With DD-PBE0, we obtain for one H₂O added to a-Ga-Zn-O (Ga:Zn = 5:1), either as a molecule or as 2 OH (at a site beside a void where it rests at charge 0 as a whole molecule, with O bonded to Ga at 2.05 Å, Fermi level at the conduction band minimum, against water vapour) (remark: a learned potential made the glass; not checked against measurements, and a related check on crystals missed; without dispersion; one site in one model; includes a lasting rearrangement of the glass) an E$_{f}$ (q = 0) of -0.43 eV.
With PBEsol on r2SCAN geometries, we obtain for one Pt interstitial in FSG (SiOF) with 7% F (Fermi level at mid-gap) (remark: not checked against measurements; the glass is a bond-switching model) a thermodynamically stable charge state of 0.00 e.
Calculations on a Zn atom (with a share of the trapped electrons; neighbours O at 1.99, 2.15 and 2.15 Å; nearest metal Zn at 2.42 Å; 1.63 Å from the defect) at an O vacancy (charge 0; the missing O was bonded to 1 Ga and 2 Zn; nearest metals Zn at 1.6 Å, Zn at 1.6 Å, Ga at 2.4 Å, Zn at 2.7 Å and Zn at 2.8 Å) in non-crystalline Ga-Zn oxide of metal composition Ga:Zn = 1:5 with LAK on r2SCAN geometries (remark: such values missed their lab check; a learned potential made the glass) yield a zinc-67 quadrupolar coupling C_Q of -17.7 MHz and a quadrupole asymmetry parameter η of 0.66.
Calculations on the Ti_Al–O_Ni pair with O off-center in NiAl in #221 (CsCl type structure, 108-site supercell, 4.50 Å apart, on lattice sites 4.75 Å apart, sharing no host neighbours, O beside 4 Al and 1 Ni) with DFT-r2SCAN yield a nearest O–Al separation of 1.96 angstrom and a displacement of O from the ideal lattice site of 1.17 angstrom.
With HSE06 + one-dimensional multiphonon theory, we obtain for Be on Ga's site next to a vacancy of Ga in zinc-blende GaAs in F-43m (net spin 0 μB at charge 0 and 1 μB at charge -1, in a metastable form at charge -1) (remark: the same atoms are lower as another defect; the spin is unsure; may be a broken-symmetry spin state; from an extrapolated curve; near or past the s-wave limit, so it only shows fast capture; such values missed their lab check badly, and real capture can be far faster) a direct nonradiative multiphonon hole capture cross section at T = 300 K, initial charge state -1 of 1.6e-13 cm², a direct nonradiative multiphonon hole capture cross section at T = 150 K, initial charge state -1 of 1.4e-13 cm², a direct nonradiative multiphonon hole capture cross section at T = 450 K, initial charge state -1 of 1.4e-13 cm², a hole trapping coefficient at 300 K via direct multiphonon emission, trap charge state -1 prior to capture of 2.4e-06 cm³/s and a thermal activation energy of σ$_{p}$ near 300 K, hole capture by the defect in charge state -1 of 0.00 eV.
Calculations on Nb replacing Hf in monoclinic HfO$_{2}$ in #14 (charge 0, spin 1/2, about C1 symmetry, nucleus: Hf with 7 O at 2.05 to 2.25 Å, 3.45 Å from the atom with the most spin) with PBEsol on HSE06 geometries (remark: hardly checked against measurements for such a metal; the isotropic part lacks core polarization) yield a ¹⁷⁷Hf isotropic hyperfine parameter a$_{iso}$ of 8.28 MHz and a dipolar ¹⁷⁷Hf hyperfine coupling constant T (A∥ = a$_{iso}$ + 2T) of -0.22 MHz.
With DFT-HSE06, we obtain for Pd replacing Ga in β-Ga$_{2}$O$_{3}$ in #12 (charge 0, spin 1/2, on the Ga site with 6 O at a mean 2.00 Å, about C1 symmetry, nucleus: O with 3 Ga at 1.85 to 2.02 Å and 1 Pd at 2.23 Å, 2.23 Å from the atom with the most spin) a p-orbital spin population in the atom's PAW sphere of 0.100 electrons.
With r2SCAN+rVV10, we obtain for the Ir(111)/Pca2_1-Hf$_{0.5}$Zr$_{0.5}$O$_{2}$(111)/Ir(111) junction in short circuit (6 cation planes thick, ordered alloy, fcc Ir strained to fit the film, abrupt single-domain model, polarization counted from cubic fluorite, with 1/2 H added for each outermost cation at its top interface, polarized away from the top interface) (remark: not checked against measurements) an out-of-plane polarization ratio P$_{mid}$-film/P$_{bulk}$ of 103 %.
Calculations on an In atom (bonded to 6 O at 2.19 to 2.37 Å) in non-crystalline In-Ga oxide of metal composition In:Ga = 3:1 (defect-free, quenched sample 6) with HSE06 on r2SCAN geometries (remark: such values missed their lab check, which had only other elements; a learned potential made the glass) yield a ¹¹⁵In NMR quadrupolar coupling parameter C_Q of 179 MHz.
With r2SCAN+rVV10, we obtain for the reaction Ti-O + HCl → Ti-Cl + H-O of one molecule with one Ti-O bond in a-TiO$_{2}$ (at one 1.92 Å bond picked as typical, with the attacked Ti bonded to 6 O, and the leaving O to 3 Ti at angles of 102° and 160° to the bond, in the product) (remark: a learned potential made the glass; other bonds change too; the molecule splits at another bond first; the attacked bond doesn't fully break) a Ti···O separation of the attacked centre and the leaving atom of 2.08 angstrom, a distance of the molecule's chlorine atom from the attacked titanium atom of 2.72 angstrom, a distance between the attacking molecule's chlorine and the transferring hydrogen of 3.41 angstrom and a leaving O–transferred H separation of 0.98 angstrom.
With DFT-HSE06, we obtain for a complex of C replacing O and a vacant O site in theta-Al$_{2}$O$_{3}$ (in the lowest form on its migration path) (remark: depends on the cell's size; not checked against measurements) a lowest principal elastic dipole moment at charge 0 (positive sign: defect expands the lattice) of -29.2 eV, an intermediate eigenvalue of the elastic dipole tensor in charge state 0 (positive for lattice expansion) of 8.6 eV and a maximum eigenvalue of the elastic dipole tensor P$_{ij}$ for q = 0 (positive = expansive) of 20.4 eV.
With DFT-r2SCAN, we obtain for O$_{2}$ as a molecular interstitial in an amorphous oxide with cation composition In:Ga = 1:5 (charge 0, as a triplet O2 molecule, with O bonded to no metal, and O bonded to no metal) (remark: a learned potential made the glass) an O–O bond distance of 1.214 angstrom, a harmonic wavenumber of the highest localised defect vibration (host immobilised) of 1535 cm^-1 and a Bader charge averaged over those O atoms of -0.05 e.
With harmonic transition-state theory on r2SCAN+rVV10//rev-vdW-DF2, we obtain for the reaction MoO$_{2}$Br$_{2}$* + Si* → MoO$_{2}$Br* + SiBr* on Mo/Si-terminated tetragonal MoSi$_{2}$(110) (remark: the same calculation in rev-vdW-DF2 missed its lab check on barriers) a log10 k$_{fwd}$ (s⁻¹ per site, unit coverages) at 200 °C of 3.2, a log10 k$_{fwd}$ (s⁻¹ per site, unit coverages) at 300 °C of 5.0, a log10 k$_{fwd}$ (s⁻¹ per site, unit coverages) at 400 °C of 6.3 and a log10 of the reverse rate constant in s⁻¹ at 300 °C, per site at unit coverages of 9.6.
Calculations on Rh diffusing by the vacancy mechanism in NiSi$_{2}$ in #225 (on Si's site, paired with a vacancy of Si) with PBEsol on r2SCAN geometries (remark: not checked against measurements; a lower, disordered structure isn't counted; an upper bound; activation energies built on it missed their lab check) yield a migration energy for three-dimensional diffusion of 1.56 eV and a highest transition-state energy among the impurity hops, referenced to the ground-state impurity–vacancy complex of 0.53 eV.
Calculations on a Ge DB backed by three Ge atoms near the Ge(001)/GeO$_{2}$ interface (0.9 Å into the Ge from interface 1, total charge 0, reaction: Ge-Cl + H2O → Ge-OH + HCl) with RPBE (remark: one path at one site in one model; the products have a lower arrangement; not checked against measurements) yield a product-state energy referenced to the isolated neutral passivated defect and gaseous H$_{2}$O of 1.15 eV.
With r2SCAN+rVV10//rev-vdW-DF2, we obtain for AlClI adsorbed on Al/Cu-terminated η2-CuAl(001) (axes b < c < a) (remark: the same calculation in rev-vdW-DF2 missed its lab check) a formation energy w.r.t. Al(s) + HCl(g) + HI(g) + H$_{2}$(g) of -3.46 eV.
Calculations on CH3CHI adsorbed on Rh(111) precovered with 9.9 CO per nm² (1.01 nm² cell) with rev-vdW-DF2 (remark: the layer rearranges into a higher form than its reference, and a lower one may exist; an adsorbed state may be short-lived) yield a net QTAIM charge on the adsorbate of 0.41 e, an adsorption-induced work function change of -0.65 eV and an upper end of the adsorbate's harmonic vibrational spectrum of 3076 cm^-1.
With optB88-vdW//rev-vdW-DF2, we obtain for the reaction CH3OH* → CH2OH* + H* on Mo(110) precovered with 10.7 O per nm² (1.12 nm² cell) (remark: not checked against measurements; the layer rearranges into a lower form than its reference; the layer has a lower arrangement that the search missed) an energy of reaction with all species adsorbed separately of 0.25 eV.
With r2SCAN+rVV10, we obtain for the reaction O-H* + AlMe3 → O-AlMe2* + CH4 (first ligand exchange) on 4H-SiC(0001) with one OH group on each top-layer Si (0.98 nm² cell) (remark: on the hexagonally stacked one of this polytype's two terraces) an Al–O interatomic distance for the new bond in the product structure of 1.79 angstrom.
Calculations on antipolar o-Hf$_{0.5}$Zr$_{0.5}$O$_{2}$ (Pbca) with 3.12% Ba cation substitution compensated by 1.56% vacancies on the O sublattice (clamped to the polar phase's (111) plane at +3% biaxial strain, in its own lowest orientation, one quasi-random Zr16Hf15BaO63 cell) with r2SCAN+rVV10 yield a cell volume divided by the number of cation sites of 35.00 Å^3 and a mean of the two in-plane normal stresses (positive in tension) of 10.0 GPa.
With r2SCAN+rVV10//rev-vdW-DF2, we obtain for SiCl₂CH₃(a) → SiClCH₃(a) + Cl(a) on Ti₅Si₃(0001)-Si/Ti (remark: not checked against measurements; run without spin, with rev-vdW-DF2's change with spin added; the program warned about an electronic state) an energy of reaction with all species adsorbed separately of -1.18 eV.
With HSE06 ΔSCF on r2SCAN+rVV10 geometries, we obtain for an N atom (bonded to N and C) of intact adsorbed benzotriazole on hydroxylated ($\bar{1}$11) surface of monoclinic ZrO$_{2}$ with 4.5 bridging OH groups per nm² (coverage 0.75 per nm²) (remark: not checked against measurements; at best metastable, as a reacted form is lower; a bond of the surface opens) a core-level N 1s binding-energy shift (relative to N bonded to N and C in gaseous benzotriazole) of -0.75 eV.
With RPA@PBEsol//r2SCAN+rVV10, we obtain for the reaction OH(surface) + HF(g) → F(surface) + H2O(g) on hydroxylated MgO(111), with 13.1 bridging OH per nm², after replacing 9.8 OH per nm² by F (0.92 nm² cell) (remark: not checked against measurements) a mean reaction energy between zero coverage and this coverage of -0.76 eV.
Calculations on the reaction HI* + O* → OH* + I* on Cu(111) with harmonic transition-state theory on optB88-vdW//rev-vdW-DF2 (remark: the same calculation in rev-vdW-DF2 missed its lab check on barriers; probably too high; no saddle, as the path falls straight to the products) yield a log10 k$_{fwd}$ (s⁻¹ per site, unit coverages) at 200 °C of 13.0, a log10 k$_{fwd}$ (s⁻¹ per site, unit coverages) at 300 °C of 13.1 and a log10 k$_{fwd}$ (s⁻¹ per site, unit coverages) at 400 °C of 13.1.
Calculations on a surface Ru atom (bonded to 9 Ru, and to Cl of the adsorbate; 1.2 Å below the adsorbate-free surface's top heavy atom) beside intact adsorbed GeCl4 on Ru(0001) with a quarter monolayer of atomic oxygen adsorbed at hcp hollows in a (2×2) arrangement (coverage 0.99 per nm²) with r2SCAN+rVV10 (remark: at best metastable, as a reacted form is lower) yield a minimum Ru–Ru bond length of 2.58 angstrom, a largest bonded Ru–Ru distance of 2.72 angstrom and a Ru–Cl(ads) bond length of 2.52 angstrom.
With r2SCAN+rVV10//rev-vdW-DF2, we obtain for the reaction Rh(CH2CHCH2)(CO)2* → Rh(CH2CHCH2)(CO)* + CO* on Si-terminated MnP-type RhSi(011) (axes b < a < c) precovered with 7.6 Cl per nm² (1.58 nm² cell) (remark: the same calculation in rev-vdW-DF2 missed its lab check on clean surfaces' barriers; the layer rearranges into a higher form than its reference, and a lower one may exist) an activation barrier relative to the adsorbed reactant of 0.18 eV and an energy of the activated complex relative to the reactant in the gas phase of -1.30 eV.
With ωB97M-V//ωB97X-D3(BJ), we obtain for the gas-phase dissociative ionization e⁻ + TaCl4(NiPr2) → TaCl3(NiPr2)⁺ + Cl + 2 e⁻ (remark: not checked against measurements) a thermodynamic threshold (T = 0 K) of 9.87 eV.
Calculations on solid Pt(cod)(Me)Br (molecular crystal, space group P212121, 4 formula units per primitive cell) with r2SCAN+rVV10//rev-vdW-DF2 (remark: the same calculation in rev-vdW-DF2 missed its lab check on differences between like compounds) yield a ΔE$_{sub}$ (static, no vibrations) of 117.2 kJ/mol and a Δ$_{sub}$H at 298 K of 113.7 kJ/mol.
Calculations on WF$_{6}$ (g) + 3 HCOOH (g) = W (s) + 3 CO$_{2}$ (g) + 6 HF (g) with r2SCAN+rVV10//rev-vdW-DF2 (remark: this method missed its lab check, putting depositions too far uphill) yield an E$_{elec}$(products) − E$_{elec}$(reactants) of 3.14 eV, a reaction Gibbs energy at 200 °C with all gaseous species at partial pressures of 1 bar of -0.21 eV, a reaction Gibbs energy at 300 °C with all gaseous species at partial pressures of 1 bar of -0.86 eV and a reaction Gibbs energy at 400 °C with all gaseous species at partial pressures of 1 bar of -1.52 eV.
With harmonic transition-state theory on optB88-vdW//rev-vdW-DF2, we obtain for the reaction Ni(tmeda)Cl2* → Ni(tmeda)Cl* + Cl* on Ni/Si-terminated NiSi(111) precovered with 2.6 N(CH3)2 per nm² (1.54 nm² cell, tmeda: tetramethylethylenediamine) (remark: the same calculation in rev-vdW-DF2 missed its lab check on clean surfaces' barriers; the barrier may be too high, as the path starts above the reactants' lowest state; any barrier to entering the layer is left out; may be too fast, as any rise to the separated fragments isn't counted) a log10(s$_{r}$) at 300 °C, with s$_{r}$ the reactive sticking coefficient without blocking by the layer of -0.6.
With PBEsol ΔSCF on HSE06 geometries, we obtain for an N atom (bonded to 1 Al at 1.89 Å and 3 Ga at 1.95 to 1.96 Å; 3.3 Å from the defect's centre; 4.1 Å into the Al0.25Ga0.75N from the interface at the N face (000-1) of GaN) at an N vacancy (charge 0; spin moment 1 μB; 4.1 Å into the Al0.25Ga0.75N from the interface at the N face (000-1) of GaN) in a stack of Al$_{0.25}$Ga$_{0.75}$N coherently grown on (0001)-oriented GaN (remark: atoms' shifts narrowly missed their lab check; one small model of the interface; the alloy is an ordered stand-in; includes this model's interface dipole) an initial-state N 1s CLS vs. the mean line of the defect-free GaN interior of -0.20 eV and a N 1s core-level shift due to final-state screening, measured from the interior average of the GaN with the defect absent of -0.04 eV.
With r2SCAN + defect scattering theory, we obtain for C at a vacancy of Cu near Cu on Al's site in Cu$_{3}$Al in #59 (with the a axis shorter than b) (remark: not checked against measurements; another form has nearly the same energy) an isotropic average of the dilute-limit defect resistivity per at.% of 13.1 μΩ cm per at.%, a residual resistivity increase per at.% of defects along [100], dilute limit of 10.3 μΩ cm per at.%, a residual resistivity increase per at.% of defects along [010], dilute limit of 14.8 μΩ cm per at.% and a Δρ$_{0}$,c per at.% in the dilute limit of 14.3 μΩ cm per at.%.